DFT (r2SCAN) run on diamond cubic Si (Fd-3m), Se on Si's site next to a vacancy of Si finished: ε(+1/0) − E_v = 0.32 eV, ε(0/−1) − E_v = 0.81 eV
hybrid DFT (HSE06) run on X2-Lu2SiO5 (C2/c), As on Si's site finished: ε(+1/−1) − E_v = 4.14 eV, E_c − ε(+1/−1) = 2.11 eV, ε(−1/−3) − E_v = 5.45 eV, E_c − ε(−1/−3) = 0.80 eV
DFT (r2SCAN) run on wurtzite GaN, Ca(Ga)-Sc(Ga) finished: ε(+1/0) − E_v = -0.19 eV, ε(0/−1) − E_v = 0.14 eV
r2SCAN with HSE06 band edges run on trigonal TlPt2Se3 (P-3m1), v(Se) defect (remark: further charges may be stable) finished: ε(0/−1) − E_v = 0.71 eV, E_c − ε(0/−1) = 0.28 eV
r2SCAN with HSE06 band edges run on trigonal AgAsTeO6 (P-31c), Sr(Ag) defect (remark: further charges may be stable) finished: ε(+1/0) − E_v = 2.05 eV, E_c − ε(+1/0) = 0.06 eV
hybrid DFT (HSE06) run on K2LiAlH6 (R-3m), interstitial H finished: ε(+1/−1) − E_v = 2.72 eV, E_c − ε(+1/−1) = 0.97 eV
r2SCAN with HSE06 band edges run on inverse spinel Zn2SnO4 (Imma), Zn vacancy, site 4c at 0.25 0.25 0.25 (remark: further charges may be stable) finished: ε(−1/−2) − E_v = 1.21 eV, E_c − ε(−1/−2) = 1.61 eV
hybrid DFT (HSE06) run on tetragonal BeCdGe2P4 (I-4), C(P) defect finished: ε(0/−1) − E_v = 0.04 eV, E_c − ε(0/−1) = 1.68 eV
r2SCAN with HSE06 band edges run on monoclinic Fr2ZrW3O12 (C2), H(i) defect (remark: further charges may be stable) finished: ε(+1/0) − E_v = 3.46 eV, E_c − ε(+1/0) = 0.92 eV
hybrid DFT (HSE06) run on orthorhombic MgMoTeO6 (P2_12_12), Mg(Te) defect (remark: further charges may be stable) finished: ε(0/−2) − E_v = 1.65 eV, E_c − ε(0/−2) = 2.54 eV
r2SCAN+rVV10 with HSE06 band edges run on cubic K3Sb (Fm-3m), Te(Sb) defect finished: ε(+1/0) − E_v = 1.46 eV, E_c − ε(+1/0) = 0.01 eV
hybrid DFT (HSE06) run on tetragonal HfSiO4 (I4_1/amd), B(Si)-La(Hf) (remark: the host may rearrange around B_Si–La_Hf(+1)) finished: ε(+1/0) − E_v = 0.22 eV, E_c − ε(+1/0) = 7.02 eV